DFT results

Within HSE06 with spin-orbit coupling where it matters, averaged at 300 K, over all directions, AgAl3As2Se2 in P-4m2 is found to have a mean hole mass in HSE06 of 0.92 mₑ. Within HSE06 with spin-orbit coupling where it matters, averaged at 300 K, over all directions, SrZrSe3 in Pnma is found to have a mean hole mass in HSE06 of 0.40 mₑ. Cu2HgSiTe2Se2 in C2 was studied in HSE06 with spin-orbit coupling where it matters, averaged at 300 K, over all directions, where its mean hole mass in HSE06 equals 0.33 mₑ. Mg2Sn2As3P in C2 was studied in HSE06 with spin-orbit coupling where it matters, averaged at 300 K, over all directions, where its mean hole mass in HSE06 equals 0.49 mₑ. TlPrS2 in R-3m was studied in HSE06 with spin-orbit coupling where it matters, averaged at 300 K, over all directions (remark: without spin-orbit coupling), where its mean hole mass in HSE06 equals 0.33 mₑ. Within HSE06 with spin-orbit coupling where it matters, averaged at 300 K, over all directions, Ag2ZnGeSeS3 in Cm is found to have a mean hole mass in HSE06 of 0.77 mₑ. Within HSE06 with spin-orbit coupling where it matters, averaged at 300 K, over all directions, defect chalcopyrite CdGa2Se4 is found to have a mean hole mass in HSE06 of 0.82 mₑ. TmAgS2 in I41md was studied in HSE06 with spin-orbit coupling where it matters, averaged at 300 K, over all directions (remark: without spin-orbit coupling), where its mean hole mass in HSE06 equals 0.59 mₑ. Pb5Te4Se in I4/mmm was studied in HSE06 with spin-orbit coupling where it matters, averaged at 300 K, over all directions, where its mean hole mass in HSE06 equals 0.07 mₑ. AgAsO3 in P-1 (carriers: holes) was studied in HSE06 with spin-orbit coupling where it matters, averaged at 300 K, over all directions, where its mean hole mass in HSE06 equals 3.63 mₑ. Within HSE06 with spin-orbit coupling where it matters, averaged at 300 K, over all directions, BaSc2Te4 in Pnma is found to have a mean hole mass in HSE06 of 0.38 mₑ. Within HSE06 with spin-orbit coupling where it matters, averaged at 300 K, over all directions, arsenopyrite-type RuSbTe is found to have a mean hole mass in HSE06 of 0.65 mₑ. BeCdGe2P4 in I-4 was studied in HSE06 with spin-orbit coupling where it matters, averaged at 300 K, over all directions, where its mean hole mass in HSE06 equals 0.43 mₑ. Cu2InGaSeS3 in P1 was studied in HSE06 with spin-orbit coupling where it matters, averaged at 300 K, over all directions, where its mean hole mass in HSE06 equals 0.81 mₑ. Within HSE06 with spin-orbit coupling where it matters, averaged at 300 K, over all directions, thortveitite-type Cd2As2O7 in C2/m (carriers: holes) is found to have a mean hole mass in HSE06 of 1.54 mₑ. InAlP2 in I-42d was studied in HSE06 with spin-orbit coupling where it matters, averaged at 300 K, over all directions, where its mean hole mass in HSE06 equals 0.66 mₑ. Within HSE06 with spin-orbit coupling where it matters, averaged at 300 K, over all directions, Cu2MgSiS4 in Pmn21 is found to have a mean hole mass in HSE06 of 1.16 mₑ. Within HSE06 with spin-orbit coupling where it matters, averaged at 300 K, over all directions, Ba2YAlTe5 in Cmc21 is found to have a mean hole mass in HSE06 of 0.55 mₑ. Ag2MgGeO4 in I-4 was studied in HSE06 with spin-orbit coupling where it matters, averaged at 300 K, over all directions, where its mean hole mass in HSE06 equals 3.28 mₑ. CuGeAsS in R3m was studied in HSE06 with spin-orbit coupling where it matters, averaged at 300 K, over all directions, where its mean hole mass in HSE06 equals 0.46 mₑ. SrZnAsF in P4/nmm was studied in HSE06 with spin-orbit coupling where it matters, averaged at 300 K, over all directions, where its mean hole mass in HSE06 equals 0.53 mₑ. When InP (F-43m) is measured, the hole mass is 0.6 m_e (zincblende). Within HSE06 with spin-orbit coupling where it matters, averaged at 300 K, over all directions, zinc-blende InP in F-43m is found to have a mean hole mass in HSE06 of 0.55 mₑ.